With r2SCAN+rVV10, we obtain for the (102) surface of MgHgSe2 in I-42d a surface formation energy of 0.46 J/m^2.
With Boltzmann equation in r2SCAN, we obtain for tetragonal GdAuTe₂ in #113 a mean phonon Γ/ω (r2SCAN, 300 K) of 35.9 %.
With r²SCAN, we obtain for the (113) surface of Sr3W2O9 in C2/c a surface formation energy of 0.56 J/m^2.
With r²SCAN, we obtain for MnP-type RhAs(0 0 1) surface an E_vac − E_F of 4.78 eV.